Calculated properties

| Compound | Space group | Method | Remark | Result |
|---|---|---|---|---|
| ZnSc₂SnN₄ | I4̄, #82 | r²SCAN+D3(BJ) | doubtful: it includes the strain energy of another functional's geometry | ΔH_f -1.00 eV/atom |
| lithium indium disulfide | P3m1, #156 | SOGGA | - | B_0 53 GPa |